DFT results

Formula	Case	Method	Remark	Thickness-mode electromechanical coupling coefficient kt² [%]
Zn/Hf co-substituted wurtzite Al0.75Sc0.25N with cation-site fractions of 4.17% Zn and 4.17% Hf	zero pressure, one Al32Sc12Hf2Zn2N48 SQS	PBEsol	the same calculation in r2SCAN+rVV10 missed its lab check	19.8
Li/Si co-substituted wurtzite AlN with cation-site fractions of 8.33% Li and 16.7% Si	zero pressure, one Al36Si8Li4N48 SQS	HSE06	the same calculation in r2SCAN+rVV10 missed its lab check	6.2
Sr/Ti co-substituted wurtzite AlN with cation-site fractions of 8.33% Sr and 8.33% Ti	zero pressure, one Al40Sr4Ti4N48 SQS	r2SCAN+rVV10	this method missed its lab check	6.5
Zn/Ti co-substituted wurtzite AlN with cation-site fractions of 16.7% Zn and 16.7% Ti	film orientation (0001), +1% biaxial strain, Al32Zn8Ti8N48 simulation cell, one quasi-random structure	r2SCAN+rVV10	this method missed its lab check	10.6
w-ZnO:Mg with Mg at 50% of cation sites, filling adjacent (0001) cation layers successively	no external stress, supercell composition Zn24Mg24O48	LDA	not checked against measurements	16.6
wurtzite GaN doped with 16.7% Gd on the cation sites	film orientation (0001), +1% biaxial strain, Ga40Gd8N48 simulation cell, one quasi-random structure	r2SCAN+rVV10	not checked against measurements	5.9
wurtzite GaN with Sc on 58.3% of the cation sites	stress-free, one quasi-random Sc28Ga20N48 cell	HSE06	not checked against measurements	42.4
wurtzite AlN with In on 16.7% of the cation sites	(0001) film at -2% biaxial strain, one quasi-random Al40In8N48 cell	r2SCAN+rVV10	this method missed its lab check	3.1
wurtzite ZnO doped with 33.3% Mg on the cation sites	zero pressure, one Zn32Mg16O48 SQS	LDA	not checked against measurements	11.9
wurtzite GaN doped with 45.8% Sc on the cation sites	zero pressure, one Ga26Sc22N48 SQS	HSE06	not checked against measurements	15.6
Ca/Si co-substituted wurtzite Al0.75Sc0.25N with cation-site fractions of 4.17% Ca and 4.17% Si	zero pressure, one Al32Sc12Si2Ca2N48 SQS	PBEsol	the same calculation in r2SCAN+rVV10 missed its lab check	16.9
Li/Nb co-substituted wurtzite GaN with cation-site fractions of 8.33% Li and 8.33% Nb	zero pressure, one Ga40Li4Nb4N48 SQS	PBEsol	not checked against measurements	1.6
wurtzite ZnO doped with 25% Be on the cation sites	film orientation (0001), -3% biaxial strain, Zn36Be12O48 simulation cell, one quasi-random structure	r2SCAN+rVV10	not checked against measurements; functionals disagree widely	0.8
wurtzite GaN with Sr on 4.17% of the cation sites and Sn on 4.17% of the cation sites	stress-free, one quasi-random Ga44Sr2Sn2N48 cell	r2SCAN	not checked against measurements	1.7
wurtzite Al0.67Sc0.33N with 4.17% Hf on the cation sublattice and 4.17% C on the anion sublattice	zero pressure, one Al30Sc16Hf2C2N46 SQS	LDA	the same calculation in r2SCAN+rVV10 missed its lab check	30.4
wurtzite Al0.67Sc0.33N with Mg on 6.25% of the cation sites and compensating vacancies on 2.08% of the N sites	stress-free, one quasi-random Al29Sc16Mg3N47 cell	PBEsol	the same calculation in r2SCAN+rVV10 missed its lab check	28.8